First-principles data

r2SCAN predicts that a (11-20) slab of Al3AsBiSb (P3m1) (8.6 Å film) has a ⟨d_NN⟩ of 2.567 Å, a film thickness measured between the outermost atomic centers of 7.470 Å and a minimum interatomic distance of 2.418 Å. PBE gives a (001) slab of Co2GeSi (P21) (13.7 Å film) a ⟨d_NN⟩ of 2.316 Å, a film thickness measured between the outermost atomic centers of 12.97 Å and a minimum interatomic distance of 2.226 Å.